Relaxed structures from a DFT study of these cases:
- bulk polar (Pca21) HfO2; stress-free
- bulk hcp Ru; stress-free
- a shorted capacitor of polar (Pca21) HfO2 (111) between Ru(0001) electrodes; 10 cation planes thick, hcp Ru strained to fit the film, abrupt single-domain model

They can include metastable forms, forms that only their symmetry keeps from distorting, and reference structures, such as a clean host or a free molecule. Many lattices were held, and may come from another functional. Learned potentials proposed many of the starting structures, and made any amorphous part.

A periodic stack of film and electrode (40 Hf, 80 O and 42 Ru atoms), relaxed in r2SCAN+rVV10 with its third lattice vector free:
162
Lattice="-3.4706 6.1986 0 -7.2375 0 0 -2.076 0.9248 42.5791" pbc="T T T"
Hf -8.863 3.198 0.108
O -3.459 1.967 0.437
O -6.856 2.908 0.912
O -8.959 5.358 0.886
O -0.607 0.403 1.661
O -4.524 3.733 1.852
O -6.754 6.176 2.011
O -9.04 3.187 2.216
O -5.42 1.147 2.732
Hf -3.505 2.022 2.69
Hf -7.219 2.079 2.824
Hf -8.585 5.242 2.93
Hf -5.097 5.308 3.021
O -6.866 4.073 3.437
O -1.715 1.198 3.754
O -3.158 5.057 3.821
O -4.056 2.53 4.573
O -7.989 5.808 4.874
O -6.773 2.089 4.99
O -5.277 5.298 5.155
O -8.896 3.263 5.624
Hf -6.951 4.111 5.662
Hf -1.354 1.153 5.841
Hf -3.459 4.188 5.763
Hf -5.096 1.231 5.95
O -10.343 6.181 6.367
O -5.167 3.309 6.696
O -3.155 0.983 6.761
O -7.52 4.623 7.535
O -7.998 1.721 7.797
O -3.002 4.197 7.924
O -5.279 1.209 8.081
O -5.131 5.37 8.563
Hf -10.426 6.224 8.591
Hf -6.932 6.3 8.697
Hf -4.823 3.263 8.787
Hf -8.567 3.336 8.893
O -3.111 2.092 9.309
O -8.644 5.423 9.634
O -6.625 3.081 9.701
O -7.525 0.536 10.468
O -4.231 3.831 10.737
O -6.475 6.305 10.859
O -8.751 3.319 11.022
O -5.132 1.281 11.503
Hf -3.19 2.133 11.53
Hf -6.934 2.208 11.636
Hf -8.296 5.372 11.723
Hf -4.802 5.447 11.83
O -6.582 4.201 12.246
O -1.409 1.332 12.573
O -10.097 5.193 12.638
O -3.76 2.647 13.406
O -7.702 5.94 13.674
O -6.477 2.215 13.798
O -4.985 5.428 13.961
O -8.604 3.39 14.439
Hf -6.662 4.243 14.467
Hf -3.168 4.317 14.574
Hf -8.296 1.283 14.661
Hf -4.803 1.358 14.767
O -10.053 6.31 15.184
O -4.881 3.442 15.511
O -2.861 1.106 15.575
O -7.232 4.756 16.342
O -7.704 1.851 16.612
O -9.949 4.324 16.734
O -4.987 1.34 16.897
O -4.837 5.501 17.375
Hf -10.134 6.351 17.402
Hf -6.64 6.428 17.509
Hf -4.532 3.392 17.601
Hf -8.276 3.467 17.705
O -2.817 2.222 18.123
O -8.355 5.551 18.443
O -6.335 3.219 18.513
O -7.236 0.666 19.281
O -3.933 3.968 19.549
O -6.18 6.432 19.666
O -8.46 3.448 19.838
O -4.84 1.419 20.28
Hf -2.902 2.26 20.345
Hf -6.645 2.334 20.449
Hf -8.004 5.51 20.528
Hf -4.508 5.582 20.64
O -6.286 4.329 21.055
O -8.362 1.46 21.391
O -9.801 5.337 21.459
O -3.492 2.785 22.217
O -7.377 6.117 22.441
O -6.179 2.313 22.599
O -4.681 5.567 22.784
O -8.31 3.513 23.225
Hf -6.371 4.371 23.245
Hf -10.122 4.433 23.376
Hf -7.985 1.405 23.48
Hf -4.498 1.476 23.608
O -9.714 6.426 24.033
O -4.63 3.571 24.33
O -2.554 1.323 24.417
O -7.041 5.034 25.008
O -7.301 2.025 25.392
O -9.703 4.408 25.512
O -4.668 1.519 25.796
O -4.503 5.726 26.08
Hf -9.844 6.478 26.232
Hf -6.364 6.506 26.322
Hf -4.193 3.531 26.4
Hf -8 3.592 26.433
O -2.413 2.344 26.979
O -6.078 3.85 27.086
O -8.13 5.611 27.135
Ru -6.922 0.907 29.137
Ru -9.02 2.616 29.052
Ru -6.242 3.577 29.119
Ru -4.29 1.807 29.186
Ru -3.713 4.512 29.159
Ru -8.345 5.408 29.159
Ru -5.682 6.247 29.208
Ru -7.869 3.853 31.143
Ru -8.432 1.213 31.216
Ru -5.842 2.083 31.194
Ru -3.224 2.993 31.19
Ru -5.244 4.74 31.217
Ru -9.896 5.655 31.219
Ru -7.266 6.518 31.215
Ru -6.894 0.92 33.317
Ru -4.288 1.805 33.301
Ru -8.914 2.701 33.297
Ru -6.326 3.574 33.293
Ru -10.942 4.466 33.307
Ru -8.334 5.335 33.3
Ru -5.73 6.227 33.312
Ru -5.82 2.089 35.431
Ru -3.238 2.976 35.447
Ru -7.862 3.856 35.436
Ru -8.449 1.195 35.45
Ru -5.251 4.753 35.458
Ru -9.89 5.618 35.455
Ru -7.273 6.517 35.46
Ru -6.876 0.923 37.536
Ru -8.926 2.693 37.535
Ru -6.314 3.574 37.533
Ru -4.295 1.792 37.59
Ru -10.967 4.438 37.584
Ru -8.313 5.333 37.565
Ru -5.735 6.233 37.613
Ru -7.829 3.857 39.541
Ru -9.86 5.601 39.543
Ru -8.343 1.287 39.583
Ru -5.823 2.061 39.567
Ru -3.218 2.913 39.603
Ru -5.3 4.734 39.654
Ru -7.347 6.485 39.68
O -9.847 5.363 41.512
O -3.113 2.521 41.65
O -7.637 1.989 41.726
O -5.33 5.071 41.776
O -7.5 6.214 42.12
Hf -7.195 4.082 42.431
Hf -5.559 7.073 42.387
Hf -9.359 7.089 42.481
